Simulation summary

Calculations on the reaction Rh(cod)(Cp)* → Rh(Cp)* + cod* on Rh(111) precovered with 10.2 H per nm² (1.57 nm² cell, cod: 1,5-cyclooctadiene) with RPBE//rev-vdW-DF2 (remark: any barrier to entering the layer is left out; DFT didn't follow the whole path) yield an energy of the transition state relative to the gas-phase reactant of 2.40 eV.
Calculations on CH<sub>3</sub>OH* decomposition to CH<sub>3</sub>O* + H* over Ru(10-15) in the presence of coadsorbed ethylcyclopentadienyl (EtCp) at 1.8 nm⁻² (surface cell area 1.69 nm²) with optB88-vdW//rev-vdW-DF2 (remark: the same calculation in rev-vdW-DF2 missed its lab check on clean surfaces' barriers; any barrier to entering the layer is left out) yield an energy of the transition state relative to the gas-phase reactant of -0.28 eV.